We ran r2SCAN+rVV10 on OsNa2Br6 (space group P21/c) and found that its magnetic moment per atom is 0.00 μB per atom.